amorphous InGaZnO4 with 6.9 OH per nm², band of the bend of OH bonded to two Zn (the lower in wavenumber of 2 such; one mode per cell) at the reacting site after the step O-AlCl2* + H2O → O-AlCl(OH)* + HCl (earlier: AlCl3 monomer binds at O-H and loses Cl as HCl), 1.2 nm² cell / r2SCAN+rVV10 (remark: such values missed their lab check in r2SCAN+rVV10; one small patch, and a learned potential made the glass; noisy force constants; the product may have lower forms) / harmonic wavenumber 631 cm^-1
hydroxylated (101) face of α-cristobalite SiO2 with 4.9 OH nm⁻² present as single silanols, band of the bend of OH bonded to Si (one mode per cell) at the reacting site before the step O-HfCl(OH)2* + H2O → O-Hf(OH)3* + HCl (earlier: HfCl4 binds at O-H and loses Cl as HCl, then H2O replaces the grafted group's Cl with OH, releasing HCl (twice)), 1.6 nm² surface cell / r2SCAN+rVV10 (remark: such values missed their lab check in r2SCAN+rVV10) / harmonic wavenumber 1054 cm^-1
hydroxylated (-111) surface of monoclinic ZrO2 with 4.5 bridging OH groups per nm², band of the O-H stretch of hydrogen-bonded OH bonded to two Zr (one mode per cell) at the reacting site after the step O-H* + HfCl4 → O-HfCl3* + HCl, 1.3 nm² surface cell / r2SCAN+rVV10 (remark: such values missed their lab check in r2SCAN+rVV10; the product may have lower forms) / harmonic wavenumber 3669 cm^-1 / harmonic wavenumber ν̃ of the deuterated analogue (D instead of H) 2671 cm^-1
C-type yttrium oxide, silicon-on-yttrium substitution complexed with a nitrogen-on-oxygen substitution, charge -2, C1 symmetry, local vibrational mode: the 2nd highest of 3, mainly a stretch of O-Si / RPBE at r2SCAN's lattice (remark: its lab check passed, but had no case like this) / harmonic wavenumber 687 cm^-1
α-quartz GeO2 (P3121), N on O's site next to N on O's site, charge +1, C1 symmetry, local vibrational mode: the 4th highest of 5, in a phonon gap / DFT-r2SCAN (remark: its lab check passed, but had no case like this) / harmonic wavenumber 419 cm^-1 / harmonic vibrational wavenumber after double ¹⁴N → ¹⁵N substitution of the defect's two N atoms 410 cm^-1 / harmonic frequency with ¹⁸O substituted for ¹⁶O at a nearby O site 415 cm^-1
H-terminated Si(100)-(2×1) (one H per dimer atom), band of the bend of SiH bonded to three Si (4 modes per cell) at the reacting site after the step Si-H* + Hf(NEt2)4 → Si-Hf(NEt2)3* + HNEt2, 1.2 nm² surface cell / r2SCAN+rVV10 (remark: the product may have lower forms) / harmonic vibrational frequency (intensity-weighted average) 646 cm^-1 / harmonic wavenumber ν̃ of the deuterated analogue (D instead of H) 474 cm^-1
ordered Hf0.5Zr0.5O2 (Pc), nitrogen-on-oxygen substitution complexed with a lanthanum-on-hafnium substitution, polar orthorhombic phase, Hf and Zr in alternate (001) planes, charge +2, at a 4-fold site of O, C1 symmetry, local vibrational mode: the highest of 2 / PBEsol at r2SCAN's lattice (remark: its lab check passed, but had no case like this) / harmonic wavenumber 956 cm^-1
hydroxylated (001) surface of monoclinic HfO2 with 7.6 bridging OH groups per nm², band of the antisymmetric Hf-O stretch of OH bonded to two Hf (mixed with the bend of OH bonded to two Hf; one mode per cell) at the reacting site after the step O-H* + (O)2HfCl2* → (O)3HfCl* + HCl (earlier: HfCl4 binds at O-H and loses Cl as HCl, then the grafted group loses Cl as HCl to another O-H; one surface proton had also moved), 1.1 nm² surface cell / DFT-PBEsol (remark: such values missed their lab check in r2SCAN+rVV10; the product may have lower forms; less sure, as it couples to atoms that were held) / harmonic wavenumber 539 cm^-1
wurtzite gallium nitride, phosphorus-on-nitrogen substitution complexed with an iron-on-gallium substitution, charge 0, C3v symmetry, local vibrational mode: the highest of 2, 2-fold degenerate, in a phonon gap / PBEsol at r2SCAN's lattice (remark: its lab check passed, but had no case like this) / harmonic wavenumber 438 cm^-1
zinc-blende GaP (F-43m), Cd on Ga's site next to O on P's site, charge -2, Cs symmetry, local vibrational mode: the only one / RPBE at r2SCAN's lattice / harmonic frequency calculated in the 64-atom host supercell with one k-point 550 cm^-1
rhombohedral perovskite lanthanum aluminate, hydrogen interstitial complexed with a hafnium-on-aluminum substitution, charge +1, C1 symmetry, local vibrational mode: the 2nd highest of 4, mainly a stretch of Hf-H / PBEsol at r2SCAN's lattice (remark: may depend on the cell's size and k-points) / harmonic wavenumber 990 cm^-1
β-phase Si3N4 (0001) surface with areal densities of 6.0 NH2/nm² and 6.0 NH/nm², band of the antisymmetric N-H stretch of hydrogen-bonded NH2 bonded to Si (one mode per cell) at the reacting site after the step N-H* + N-Hf(NH2)3* → (N)2Hf(NH2)2* + NH3 (earlier: HfCl4 binds at N-H and loses Cl as HCl, then NH3 replaces the grafted group's Cl with NH2, releasing HCl (three times)), 1.5 nm² surface cell / rev-vdW-DF2 (remark: such values missed their lab check in r2SCAN+rVV10; the product may have lower forms) / harmonic wavenumber 3397 cm^-1
periclase (magnesium oxide), boron-on-magnesium substitution complexed with a boron-on-magnesium substitution, charge -1, C2v symmetry, local vibrational mode: the highest of 5, shared by the defect's B and B / HSE06 at r2SCAN's lattice (remark: its lab check passed, but had no case like this) / harmonic wavenumber 1447 cm^-1
cubic BAs (F-43m), C on As's site next to a vacancy of B, charge -1, C3v symmetry, local vibrational mode: the highest of 5, 2-fold degenerate / DFT-r2SCAN (remark: the ground state's spin is unsure; another spin is lower in r2SCAN) / harmonic wavenumber 869 cm^-1 / harmonic frequency calculated in the 64-atom host supercell with one k-point 885 cm^-1 / harmonic frequency with ¹³C substituted for ¹²C at the defect C atom 849 cm^-1
wurtzite aluminum nitride, hydrogen interstitial complexed with a vacant aluminum site, charge -1, C1 but nearly Cs symmetry, local vibrational mode: the 2nd highest of 3, a bend or wag of H across its bond to N / HSE06 at r2SCAN's lattice / harmonic wavenumber 1039 cm^-1
Ru(0001) with a (2×2) O adlayer at quarter-monolayer coverage in hcp hollows, band of the antisymmetric deformation of CH3 bonded to N (mixed with the umbrella of CH3 bonded to N; the highest in wavenumber of 3 such; one mode per cell) at the reacting site after the step SiMe3(NMe2) → SiMe3* + NMe2*, 1.0 nm² surface cell / DFT-PBEsol (remark: such values missed their lab check in r2SCAN+rVV10; the product may have lower forms) / harmonic wavenumber 1529 cm^-1
Rh(111) (clean), band of the Al-C stretch of CH3 bonded to Al (mixed with the rock of CH3 bonded to Al; one mode per cell) at the reacting site after the step AlMe3 → AlMe2* + Me*, 1.0 nm² surface cell / rev-vdW-DF2 (remark: such values missed their lab check in r2SCAN+rVV10; the product may have lower forms) / harmonic wavenumber 668 cm^-1
wurtzite ZnO (P63mc), N on O's site next to Na on Zn's site, charge -1, C3v symmetry, local vibrational mode: the 2nd highest of 2, in a phonon gap / HSE06 at r2SCAN's lattice (remark: its lab check passed, but had no case like this) / harmonic wavenumber 369 cm^-1
bare Ir(111), band of the rock of CH3 bonded to C (the 3rd highest in wavenumber of 3 such; 4 modes per cell) at the reacting site after the step ZnEt2 → ZnEt* + Et*, 1.0 nm² cell / DFT-PBEsol (remark: such values missed their lab check in r2SCAN+rVV10; the product may have lower forms) / harmonic vibrational frequency (intensity-weighted average) 898 cm^-1
clean Si0.75Ge0.25(001)-2×1, band of the rock of PH2 bonded to Si (one mode per cell) at the reacting site after the step PH3(g) → PH2* + H* (at the two atoms of one dimer (bare Si and bare Si)), 2.4 nm² cell / DFT-PBEsol (remark: the product may have lower forms) / harmonic wavenumber 659 cm^-1
hexagonal lanthanum oxide (P-3m1), hydrogen interstitial complexed with a silicon-on-lanthanum substitution, charge -2, C1 symmetry, local vibrational mode: the highest of 5 / PBEsol at r2SCAN's lattice (remark: the structure may be metastable in r2SCAN) / harmonic wavenumber 1027 cm^-1
bare Mo(110), band of the rock of CH3 bonded to three Mo (the higher in wavenumber of 2 such; one mode per cell) at the reacting site before the step Me* → CH2* + H* (earlier: Me is adsorbed alone), 1.1 nm² cell / rev-vdW-DF2 (remark: such values missed their lab check in r2SCAN+rVV10) / harmonic wavenumber 576 cm^-1
hydroxylated α-Al2O3(1-102) slab bearing 4.1 terminal and 4.1 bridged OH per square nanometer of surface, band of the bend of OH bonded to three Al (the 3rd highest in wavenumber of 4 such; one mode per cell) at the reacting site after the step O-H* + HfCl4 → O-HfCl3* + HCl, 1.2 nm² surface cell / DFT-PBEsol (remark: such values missed their lab check in r2SCAN+rVV10; the product may have lower forms) / harmonic wavenumber 907 cm^-1
β-Ga2O3 (C2/m), Si on Ga's site next to Zn on Ga's site, charge +1, at a 4-fold site of Ga, C1 symmetry, local vibrational mode: the 2nd highest of 4, mainly a stretch of O-Si / RPBE at r2SCAN's lattice (remark: its lab check passed, but had no case like this) / harmonic wavenumber 860 cm^-1
zinc-blende gallium arsenide, silicon-on-gallium substitution complexed with an oxygen-on-arsenic substitution, charge 0, Cs symmetry, local vibrational mode: the 2nd highest of 4, an asymmetric As-Si-As stretch / DFT-r2SCAN / harmonic wavenumber 408 cm^-1 / harmonic frequency calculated in the 64-atom host supercell with one k-point 415 cm^-1 / ω_harm (defect ²⁸Si → ³⁰Si) 396 cm^-1 / harmonic LVM frequency with the defect's ¹⁶O replaced by ¹⁸O 407 cm^-1
zinc-blende Si0.5Ge0.5, oxygen interstitial complexed with a phosphorus-on-germanium substitution, an ordered alloy, charge +1, Cs symmetry, local vibrational mode: the 2nd highest of 7 / RPBE at r2SCAN's lattice / harmonic frequency calculated in the 64-atom host supercell with one k-point 488 cm^-1
(0001) face of 4H-SiC with each surface silicon capped by a single OH group, band of the O-H stretch of hydrogen-bonded OH bonded to Si (the 2nd highest in wavenumber of 3 such; one mode per cell) at the reacting site after the step O-H* + HfCl4 → O-HfCl3* + HCl, 1.0 nm² surface cell / r2SCAN+rVV10 (remark: an idealized termination; the product may have lower forms) / harmonic wavenumber 3524 cm^-1 / harmonic wavenumber ν̃ of the deuterated analogue (D instead of H) 2568 cm^-1
SH/H-terminated Ge(100)-(2×1) (one of each per dimer, all SH on the same side of the dimer row), band of the Hf-N stretch of N bonded to two C and Hf (mixed with the rock of CH3 bonded to N; symmetric N-C stretch of CH3 bonded to N; 2 modes per cell) at the reacting site after the step S-H* + Hf(NMe2)4 → S-Hf(NMe2)3* + HNMe2, 1.3 nm² surface cell / r2SCAN+rVV10 (remark: the product may have lower forms) / harmonic vibrational frequency (intensity-weighted average) 544 cm^-1 / harmonic wavenumber ν̃ of the deuterated analogue (D instead of H) 483 cm^-1
2H-tungsten disulfide (P6_3/mmc), carbon-on-sulfur substitution complexed with a carbon-on-sulfur substitution, 2H polytype, at the measured lattice, charge -2, D3h symmetry, local vibrational mode: the 3rd highest of 5, shared by the defect's C and C / DFT-r2SCAN / harmonic wavenumber 674 cm^-1 / wavenumber ν̃ in the harmonic approximation with both defect C atoms labelled with C-13 instead of C-12 649 cm^-1